When the reaction Si-O + H2 → Si-H + H-O of one molecule with one Si-O bond in amorphous phase of Zn$_2$SiO$_4$ (at one 1.6 Å bond picked as typical, with the attacked Si bonded to 4 O, and the leaving O to 1 Si and 2 Zn at angles of 96° and 149° to the bond) is calculated with r2SCAN on r2SCAN+rVV10 geometries (remark: not checked against measurements; a learned potential made the glass; the search is unsure in glasses with a metal), the pre-reactive complex energy relative to the separated reactants (free molecule and empty glass) is 0.22 eV. When an extra Y atom in hydrogenated amorphous silicon carbide (SiC:H) with 42% H (mean over cells' lowest sites) is calculated with PBEsol on r2SCAN geometries (remark: not checked against measurements; the glass is a bond-switching model; a charge between them is left out, as it didn't stay on the guest; inside a band), the transition level (+1/+3) above E$_v$ is -0.21 eV. When a pair made of a F substitutional on O and a Mg-site vacancy (F$_{\mathrm{O}}$–V$_{\mathrm{Mg}}$) in rock-salt magnesium oxide (charge +1, spin 1, about Cs symmetry, nucleus: Mg with 6 O at 2.00 to 2.24 Å, 4.8 Å from the atom with the most spin) is calculated with HSE06 (remark: HSE06, which gave the structure, may spread the hole too far; the isotropic part lacks core polarization), the ²⁵Mg isotropic hyperfine coupling constant is 2.86 MHz and the b(²⁵Mg) = (A∥ − a)/2 is -0.38 MHz. We ran LAK with a full core hole on r2SCAN geometries on an O atom (neighbours Ga at 1.90 Å (which has 4 O), Ga at 1.93 Å (5 O), Zn at 2.05 Å (6 O), Zn at 2.12 Å (4 O)) in amorphous GaZnO_x (Ga/Zn = 2/1) (defect-free, quenched sample 1, 1 eV broadening, energy scale calibrated to ZnO's measured peak) (remark: not checked against measurements; a learned potential made the glass) and found that its maximum cross-section σ$_{max}$ of the 1st of 4 O K-edge absorption peaks is 1.01 Mb, its σ$_{peak}$ (O K-edge, 2nd of 4 peaks) is 1.02 Mb, its O K-edge XANES intensity at the top of peak 3 of 4 (as a cross section) is 0.87 Mb and its σ$_{abs}$ at the 4th of 4 O K-edge maxima is 0.52 Mb.